Within PBEsol, the scandium aluminum nitride Sc<sub>2</sub>AlN<sub>3</sub> [I4/mmm] is found to have a formation enthalpy of -1.75 eV atom⁻¹.
intermetallic TiNbWAl<sub>5</sub> [P4/mmm] was studied in PBEsol, where its formation enthalpy equals -0.23 eV atom⁻¹.
Within PBEsol, WMoCSi [P3m1] is found to have a formation enthalpy of -0.12 eV atom⁻¹.
Measurements on CuTlSe2 (I-42d) find a formation enthalpy of -97.2 kJ/mol (298 K, EMF). Within LDA, chalcopyrite CuTlSe<sub>2</sub> (remark: doubtful: it includes the strain energy of another functional's geometry) is found to have a formation enthalpy of -0.19 eV atom⁻¹.